We ran PBEsol ΔSCF on r2SCAN+rVV10 geometries on an O atom (in C3H9O4Si; bonded to O and C) of the adsorbed product of the step O-SiHMe(OEt)* + O3 → O-SiH(OEt)(OOOMe)* (earlier: SiHMe(OEt)2 binds at O-H and loses OEt as EtOH) on α-cristobalite SiO<sub>2</sub>(101) surface with 4.9 single silanol groups per nm² (areal coverage of 0.61 per square nanometer) (remark: its lab check passed, but had no case like this; the product may have lower forms; less sure, as electrons probably drifted into a level that the hole pulls down) and found that its O 1s BE (vs. E<sub>vac</sub> of the adsorbate-free surface, one-point calibration to experiment) is 539.67 eV and its binding energy offset of the oxygen 1s photoemission peak from the substrate's own peak is 1.72 eV.
We ran HSE06 ΔSCF on a Si atom (bonded to 3 Si at 2.38 to 2.41 Å; 0.0 Å from the defect's centre; 0.5 Å into the Si0.75Ge0.25 from the interface) at a Si dangling bond (backed by three Si) (charge -1; 0.5 Å into the Si0.75Ge0.25 from the interface) in a stack of SiO<sub>2</sub>/Si<sub>0.75</sub>Ge<sub>0.25</sub>(001) strained to Si (remark: atoms' shifts narrowly missed their lab check; one small model of the interface; the alloy is an ordered stand-in; the frozen core made Si's shifts 12% too large in test molecules) and found that its shift in the silicon 2p core-electron binding energy from its mean inside the pristine Si<sub>0.75</sub>Ge<sub>0.25</sub> is -1.40 eV.
When an In atom (bonded to 5 O; 3.93 Å from the defect) at an O vacancy holding one H (charge -1; as H on metal; the missing O was bonded to 3 In and 1 Zn; nearest metals In at 2.0 Å, In at 2.0 Å, Zn at 2.3 Å, In at 2.5 Å and In at 3.7 Å) in amorphous oxide with a metal composition of In:Ga:Zn = 5:1:3 is calculated with r²SCAN (remark: not checked against measurements; a learned potential made the glass; it may ionize in a larger cell; metals trap two of the electrons, and in HSE06 such forms are almost never as stable as charge +1; without the cell's charged background, about 0.2 eV higher per unit of positive charge; with the core hole its sign may differ), the In 1s binding energy shift in the initial-state approximation, relative to the In mean in the pristine film is 0.52 eV and the initial-state In 1s core-level binding energy shift relative to the same atom in the defect-free structure is -0.03 eV.
We ran DD-r2SCAN on the complex formed by a C atom occupying an O lattice site and a Ca atom occupying a Ga lattice site in β-Ga<sub>2</sub>O<sub>3</sub> (C2/m) (minimum-energy configuration at every charge state) (remark: the pair may not be bound; not checked against measurements) and found that its relaxation volume for q = -2, E<sub>F</sub> at the VBM is 21.9 Å^3 and its relaxation volume ΔV<sub>rel</sub> of the -2 charge state, Fermi energy at the conduction band edge is 7.5 Å^3.
When c-CeO<sub>2</sub>(100) (fluorite, Fm-3m, free-standing slab, 6 cation layers) (HCl uptake: 1 per 29 Å² per face) is calculated with one-shot HSE06 on r2SCAN+rVV10 orbitals and geometries (remark: not checked against measurements; sensitive to the arrangement of H; one-shot gaps come out too wide in this compound; the k-mesh can miss a band edge), the electron affinity averaged over both surfaces is 4.27 eV and the calculated electronic band gap (counting any surface states) is 4.13 eV.
When an Ar interstitial in monoclinic B<sub>4</sub>C (Cm) (Δμ<sub>i</sub> = 0 for all elements, relative to the elemental phases) is calculated with HSE (remark: a lower state may be missing; the guest may have taken a host atom's site; not checked against measurements), the formation energy for E<sub>F</sub> in the middle of the band gap is 11.65 eV, the energetically most favorable charge state, Fermi level halfway between VBM and CBM is 0.00 e, the formation energy (charge +2, Fermi level at VBM) is 8.68 eV, the formation energy (charge 0, Fermi level at VBM) is 11.65 eV and the formation energy (charge -2, Fermi level at VBM) is 17.59 eV.
We ran ωB97M-V/SMD//B3LYP-D4 on Sc–N bond cleavage in Sc(OH)<sub>2</sub>(H<sub>2</sub>O)-NHSc(OH)<sub>2</sub>(H<sub>2</sub>O) (a cluster model of ScN) by HF together with H<sub>3</sub>O⁺ in aqueous solution (explicit solvation by 3 extra waters, 1 molar etchant in preassociated form, bond from metal to entering group formed first) (remark: this method missed its lab check; includes the metal's uptake of water; the metal may hold too few waters; forms with a further bridge, which can be much lower, were left out) and found that its electronic energy of TS1 (Sc–F bond formation) relative to the isolated reactants is -242.1 kJ mol⁻¹, its electronic energy of TS2 (Sc-N bond cleavage and H transfer) relative to the separated reactants is -234.9 kJ mol⁻¹ and its electronic energy of the product complex relative to the isolated reactants is -351.1 kJ mol⁻¹.
When the complex formed by a N atom occupying an O lattice site and a N atom occupying an O lattice site in magnesium oxide MgO (q = +2, 2/m 2/m 2/m (D2h) symmetry) is calculated with HSE06 at r2SCAN's lattice, the N–N bond length at the defect is 1.293 Å.